compound; symmetry; system; theory; cell volume per atom [A^3/atom]
ordered GaSe0.5S0.5; R3m; -; SevenNet-0+D3(BJ) (machine-learned potential); 22.9
ordered W0.5Mo0.5PBr; P-6m2; -; rev-vdW-DF2; 18.6
ordered Al0.5Ga1.5O3; R3; -; DFT-LDA; 9.2
Ba2ZrSnO6; P4/mmm; at 10 GPa; DFT (PBE); 14.1